First-principles data

HfPdSi (#62) / LDA (remark: doubtful: it includes the strain energy of another functional's geometry) / formation energy per atom -1.02 eV/atom
Cs2TlCl3 (#71), -1.5% equibiaxial strain in (001) / PET-OMAD-S+D3(BJ) (machine-learned potential) / lowest q = 0 optical phonon frequency ν_opt (minus sign if imaginary) -28.77 cm⁻¹
ScSeO (#64) / MACE-MPA-0 (machine-learned potential) / volume 15.6 Å3/atom
Ti2Si (#129) / MS1 / volume 15.8 Å3/atom
wurtzite GaN (P63mc), +2.4% uniaxial strain along [11-20], other dimensions held / GGA-PBEsol / energy relative to the unstrained structure 6.638 meV atom⁻¹ / uniaxial stress (tension positive) 7.798 GPa
VRuF6 (#148) / GGA-PBEsol / bulk modulus K 36 GPa
YZr4O9 (#1), pressure: 2.5 GPa / vdW-DF-C09 / N(E) within ~0.4 eV of E_F 0.300 states/eV per atom
Li3TaS4 (#215) / SOGGA / bulk modulus K 12 GPa
ordered Ba0.5Sr0.5ZnSn (#164) / HSE12 / volume 30.1 Å3/atom
LiIBr2 (P63/mmc) / SCAN / formation energy per atom -1.04 eV/atom
Al3PAsSb (P3m1), +2.4% biaxial strain in the (11-20) plane, other dimensions held / B3PW91 / calculated E_gap 1.45 eV
ordered Hf1.5Ti2.5In (#5) / r²SCAN / mean bond length at the Ti site for 12-fold coordination 3.017 Å / mean bond length at the Hf site for 12-fold coordination 3.033 Å